{"formula": "Ni2Pt2SnSi", "sg": "P4mm", "xc": "DFT-r2SCAN", "average Ni Bader charge [e]": -0.18, "average Pt Bader charge [e]": -0.71, "average Sn Bader charge [e]": 0.71, "average Si Bader charge [e]": 1.06}
{"formula": "In3GaSn2", "sg": "Cmmm", "case": "Sn-119 Mossbauer data", "xc": "DFT-r2SCAN", "tin isomer shift referenced to SnO2 or CaSnO3 [mm/s]": 2.61, "quadrupole splitting (QS) at the Sn site [mm/s]": -0.54, "electric field gradient Vzz at Sn [×10²¹ V/m²]": 5.78, "(Vxx − Vyy)/Vzz at the Sn site": 0.87}
{"formula": "K6MgBr8", "sg": "Fm-3m", "xc": "r2SCAN+rVV10 shifted to the HSE06 gap", "refractive index n (λ → ∞)": 1.61, "ε∞": 2.59, "refractive index at a wavelength of 589 nm": 1.63, "Abbe number Vd": 38, "direct optical absorption onset E_onset at 1 μm⁻¹ [eV]": 5.47, "calculated absorption edge offset above Eg [eV]": 0.01}
{"formula": "LiBaNpSe3", "sg": "Cmcm", "xc": "r2SCAN+rVV10", "electric field gradient Vzz at Li [×10²¹ V/m²]": -0.042, "(Vxx − Vyy)/Vzz at the Li site": 0.02, "magnitude of the Li quadrupole coupling constant [MHz]": 0.040, "highest NQR transition frequency for Li [MHz]": 0.020, "electric field gradient Vzz at Ba [×10²¹ V/m²]": -2.44, "(Vxx − Vyy)/Vzz at the Ba site": 0.75}
{"formula": "DyAsO4", "sg": "I41/amd", "xc": "DFT-HSE06", "remark": "4f levels left out", "calculated E_gap [eV]": 6.08}
{"formula": "RuInSn2", "sg": "Cmcm", "xc": "DFT-r2SCAN", "Sn 5s electron count per atom (filled states)": 1.3, "DOS-weighted average of E − EF over occupied Sn 5s states [eV]": -7.59, "Sn 5p electron count per atom (filled states)": 2.5, "DOS-weighted average of E − EF over occupied Sn 5p states [eV]": -3.71}
{"formula": "ScFe22B6", "sg": "Fm-3m", "xc": "DFT-r2SCAN", "Sc 3d electron count per atom (filled states)": 2.1, "DOS-weighted average of E − EF over occupied Sc 3d states [eV]": -2.61, "Fe 3d electron count per atom (filled states)": 6.7, "DOS-weighted average of E − EF over occupied Fe 3d states [eV]": -2.75, "B 2p electron count per atom (filled states)": 2.9, "DOS-weighted average of E − EF over occupied B 2p states [eV]": -4.31}
{"formula": "BaAg3Al2", "sg": "Cmcm", "xc": "DFT-r2SCAN", "average Ba Bader charge [e]": 1.27, "average Ag Bader charge [e]": -1.09, "average Al Bader charge [e]": 1.01}
{"formula": "LaNiAl9", "sg": "P63/mmc", "xc": "DFT-r2SCAN", "Re εr at 633 nm wavelength": -19, "Im(ε) at 633 nm": 34}
{"formula": "Sr2AgN", "sg": "Cmcm", "xc": "DFT-r2SCAN", "electric field gradient Vzz at Ag [×10²¹ V/m²]": 4.80, "(Vxx − Vyy)/Vzz at the Ag site": 0.98, "electric field gradient Vzz at N [×10²¹ V/m²]": -0.80, "(Vxx − Vyy)/Vzz at the N site": 0.47, "magnitude of the N quadrupole coupling constant [MHz]": 0.397, "highest NQR transition frequency for N [MHz]": 0.344}
{"formula": "BaUTe4", "sg": "C2/m", "xc": "r2SCAN+rVV10", "density of electronic states at εF [per eV per atom]": 0.44}
{"formula": "La3Pd4Ge4", "sg": "Immm", "xc": "DFT-r2SCAN", "formation energy [eV/atom]": -0.97}
{"formula": "PbCdCoO4", "sg": "Imma", "xc": "r2SCAN+U", "Néel point [K]": 9.8, "magnetic ordering temperature in the mean-field approximation [K]": 17, "paramagnetic Curie–Weiss temperature [K]": -38, "magnon bandwidth W [meV]": 4.2, "speed of the fastest magnons [km s⁻¹]": 2.4, "lowest spin-wave speed c_min [km s⁻¹]": 0.83}
{"formula": "Pt5GeSi", "sg": "P4/mmm", "xc": "DFT-r2SCAN", "average Pt Bader charge [e]": -0.50, "average Ge Bader charge [e]": 0.79, "average Si Bader charge [e]": 1.70}
{"formula": "MgUCl6", "sg": "C2/m", "xc": "r2SCAN+rVV10 shifted to the HSE06 gap", "refractive index n (λ → ∞)": 1.77, "ε∞": 3.13, "refractive index at a wavelength of 589 nm": 1.80, "optical birefringence (λ → ∞)": 0.066, "589 nm birefringence": 0.074, "Abbe number Vd": 36}
{"formula": "Cd2SnSiAs4", "sg": "I-4", "xc": "r2SCAN+rVV10", "effective mass of holes in the a–b plane [m0]": 0.49, "hole effective mass along [001] [m0]": 0.38}